Computed values

[DFT-PBEsol] triclinic Bi2Rb2O5 (space group P1, No. 1) (remark: doubtful: a reported test of magnetic order or of stability may not show what is said of it): formation energy = -1.29 eV/atom
[WC] trigonal Ta2ScK3O9 (space group P-3m1, No. 164) (remark: doubtful: it includes the strain energy of another functional's geometry): formation energy = -2.50 eV/atom